Compound; Space group; Theory; Remark; ΔH_f [eV atom⁻¹]
Pb3SnHg2Te6; Cmmm; MACE-MPA-0 (machine-learned potential); -; -0.26
Al4S4BrClI2; P1; PET-OMAD-S (machine-learned potential); doubtful: it includes the strain energy of another functional's geometry; -1.06
Ni8SbP2; C2/m; LDA; doubtful: it includes the strain energy of another functional's geometry; -0.41
scandium gold arsenide ScAu4As2; P4_2/mnm; LAK; doubtful: it includes the strain energy of another functional's geometry; -0.03
Cu2HgSnSeTe3; Ama2; PBEsol; -; -0.14
Cs4SnO4; C2/m; PBEsol; -; -1.36
Mg3La2LuN3O3; C2/m; r2SCAN; -; -2.12
manganese aluminum oxide Mn7Al2O6; C2/m; r²SCAN+rVV10; doubtful: it includes the strain energy of another functional's geometry; -1.44